Calculated properties

## wurtzite BeO (space group P63mc), B on Be's site next to B on Be's site, in its lowest form at each charge
HSE06 results
remark: not checked against measurements
P_min (q = -1, EF at VBM), lowest principal value of the elastic dipole tensor Pij (P > 0 for expansion): -1.0 eV
elastic dipole tensor, middle principal component, q = -1, EF at VBM, positive if the defect expands the lattice: 10.6 eV
largest principal value of the elastic dipole tensor in charge state -1 with the Fermi level at the VBM (positive for lattice expansion): 25.3 eV

## amorphous phase of ZrSiO4, reaction Si-O + H2 → Si-H + H-O of one molecule with one Si-O bond, pre-reaction complex at a representative 1.64 Å Si–O bond, attacked Si coordinated by 4 O, leaving O by 2 Si at 120° to that bond
r2SCAN+rVV10 results
remark: a learned potential made the glass
Si–O distance (attacked atom to leaving atom): 1.64 Å
distance of the molecule's attacking hydrogen atom from the attacked silicon atom: 3.22 Å
distance between the molecule's attacking and transferred hydrogen atoms: 0.74 Å
d(O_leaving–H_transferred): 3.12 Å

## wurtzite ZnO, S replacing O next to a vacant Zn site (SO–VZn), charge -1, spin 1/2, about Cs symmetry, nucleus: Zn with 3 O at 1.95 to 1.96 Å and 1 S at 2.30 Å, 2.3 Å from the atom with the most spin, mean of 2 alike
DD-PBE0 on HSE06 geometries results
remark: this charge is never the stable one
CQ(⁶⁷Zn): 13.2 MHz
Voronoi spin population of the atom: 0.023 electrons

## wurtzite GaN co-doped with Mg (4.17% of cation sites) and Ta (2.08% of cation sites), σ = 0, single SQS configuration, Ga45Mg2TaN48
HSE06 on r2SCAN+rVV10 geometries results
remark: this method missed its lab check
computed band-gap energy (counting any defect levels): 3.2 eV